Within HSE, a (01-1) slab of VO(S2O7)(SO4) (space group #2) (terminated by O over 2 O, S, O, VO, O, O, O and S, from the bulk band edges) is found to have an IP of 10.08 eV.
Within RPA+ on r2SCAN's orbitals, sulfur hopping between interstitial positions in zinc-blende GaAs (neutral charge state) is found to have a 3D migration barrier of 0.85 eV.